{"compound": "cubic perovskite BiAlO3", "space_group": "Pm-3m", "method": "r2SCAN+SOC", "electron effective mass [electron masses]": 0.22}
{"compound": "Hf3ZrO8", "space_group": "Cm", "method": "SevenNet-l3i5 (machine-learned potential)", "volume [Å³ per atom]": 14.9}
{"compound": "Mg4S2SeTe", "space_group": "P3m1", "method": "GGA-PBEsol", "lowest optical phonon at the zone centre (negative if imaginary) [cm⁻¹]": 35.18}
{"compound": "PtTe2", "space_group": "P-3m1", "method": "GGA-PBEsol", "lowest optical phonon at the zone centre (negative if imaginary) [cm⁻¹]": 108.4}
{"compound": "Ti3Te4", "space_group": "C2/m", "system": "-1% (001) biaxial strain", "method": "GGA-PBE", "density of states within about 0.2 eV of the Fermi level [states/eV per atom]": 0.876, "energy relative to the unstrained cell [meV/atom]": 1.854, "mean in-plane stress, positive in tension [GPa]": -1.238}
{"compound": "KLaZrTiO6", "space_group": "I-4", "system": "+3% biaxial strain in the (001) plane", "method": "r²SCAN", "lattice constant a [Å]": 5.791, "lattice constant c [Å]": 7.997, "density [g/cm³]": 5.116, "mean distance to the nearest neighbour [Å]": 2.122, "shortest distance from O to its first shell of neighbours [Å]": 1.934, "longest distance from O to its first shell of neighbours [Å]": 2.138}
{"compound": "Zr5Te2Se2", "space_group": "C2/m", "method": "DFT-LDA", "formation energy [eV per atom]": -1.10}
{"compound": "GaAlAsSb", "space_group": "R3m", "method": "r²SCAN", "remark": "doubtful", "electron effective mass [electron masses]": 0.23}
{"compound": "Ga2MgP2", "space_group": "R-3m", "method": "r²SCAN", "density of states within about 0.2 eV of the Fermi level [states/eV per atom]": 0.059}
{"compound": "Ti2MoN3", "space_group": "P-3m1", "system": "at 10 GPa", "method": "GGA-PBEsol", "density of states within about 0.2 eV of the Fermi level [states/eV per atom]": 0.482}
{"compound": "AlCo2Ti", "space_group": "P4/mmm", "system": "-2.4% uniaxial strain parallel to [001]", "method": "SevenNet-0 (machine-learned potential)", "remark": "without LO-TO splitting", "highest zone-center phonon [cm⁻¹]": 348}
{"compound": "Ga2In2P3Sb", "space_group": "Amm2", "method": "PET-OMat-S (machine-learned potential)", "formation energy [eV per atom]": -0.21}